First-principles data

Task: estimate the r2SCAN+rVV10 result for the etch step (*Si)2(*SiH)Si(NH2) + HF(g) + HF(g) → (*Si)2(*SiH)SiF + HF(g) + NH3(g) (HF replacing NH2, with a second HF as the proton's relay) on Si(100)-(2×1) saturated with coadsorbed NH2 and H (one of each per dimer, NH2 in a same-side arrangement along the row) (simulation cell of 1.18 nm²).
Answer: zero-point vibrational energy (ZPVE) correction to the coadsorption energy of the two unreacted molecules 0.16 eV and ΔZPE of reaction (isolated reactants to isolated products) 0.04 eV

Task: estimate the PBE0-D3(BJ)//ωB97X-D3(BJ) result for the product complex of the gas-phase ligand exchange Ni(acac)2 + Al(CH3)2Cl → Ni(acac)Cl + Al(acac)(CH3)2 (triplet; acac: acetylacetonate) (remark: not checked against measurements; a ground state's spin is unsure).
Answer: H − H(separated reactants) at 298 K -137.1 kJ mol⁻¹

Task: estimate the PBE0-D3(BJ)//ωB97X-D3(BJ) result for the gas-phase dissociative ionization e⁻ + TiF(NMe2) → TiF + NMe2⁺ (rearranged) + 2 e⁻ (remark: not checked against measurements).
Answer: thermodynamic threshold energy at 0 K 9.31 eV

Q: What does HSE06 give for Nb on Sn's site next to a vacancy of Sn in rutile SnO2 (P42/mnm) (in its lowest form at each charge) (remark: not checked against measurements)?
A: The (-2/-3) defect level above the top of the valence band is 2.10 eV, the pressure coefficient of the energy separation from the VBM up to the (-2/-3) level is 7 meV/GPa and the pressure derivative of the (-2/-3) level depth below the conduction-band minimum is 48 meV/GPa.

Q: What does r2SCAN give for oxygen-deficient ferroelectric o-phase Hf0.5Zr0.5O2 (Pca2_1), uncompensated, O-site vacancy fraction 3.12% (biaxially strained (-2%) (001) film, single Hf16Zr16O62 SQS, coherent polarization reversal, O-crossing path through Pbcm (cation planes traversed)) (remark: not checked against measurements)?
A: The polarization switching barrier is 131.2 meV per formula unit, the end-point energy difference of the switching path (final minus initial) at fixed dopant arrangement is 1.4 meV per formula unit and the ½ΔP on switching, c-axis component is 65.9 μC/cm2.

Task: estimate the r2SCAN result for interstitial Mo in amorphous La2Si2O7 (charge state +2, ground-state site in each structural model, averaged over models) (remark: a learned potential made the glass).
Answer: Mo Bader charge 1.36 e and net magnetic moment (spin) 3 μB

Q: What does r2SCAN molecular dynamics give for one impact of a neutral 50 eV Ar atom on bare α-Al2O3(0001) (incident along the normal, aimed at a point 0.1 Å from the highest Al atom, on a line that passes 0.10 Å from Al at the top and 1.61 Å from O 0.1 Å below the top, slab at 0 K, depths below the host's highest atom, negative above it) (remark: one trajectory, not a mean)?
A: The distance from the projectile to the nearest atom at 52.3 fs is 2.47 angstrom, the distance from the projectile to the nearest atom at 75.3 fs is 2.82 angstrom, the distance from the projectile to the nearest atom at 94.5 fs is 3.14 angstrom, the distance from the projectile to the nearest atom at 112.3 fs is 3.45 angstrom and the distance from the projectile to the nearest atom at 129.6 fs is 4.12 angstrom.

Task: estimate the r2SCAN+rVV10 result for a shorted capacitor of polar (Pca21) HfO2 (111) between Ru(0001) electrodes (6 cation planes thick, hcp Ru strained to fit the film, abrupt single-domain model, polarization counted from cubic fluorite, with 1/2 H added for each outermost cation at its top interface, polarized away from the top interface) (remark: the same calculation in HSE06 missed its lab check).
Answer: electron Schottky barrier height with polarization pointing away from the interface 2.27 eV, n-type SBH (polarization into the interface) 2.33 eV, hole SBH at the interface on the tail side of the polarization vector 2.68 eV and hole barrier height for polarization directed toward the interface 2.61 eV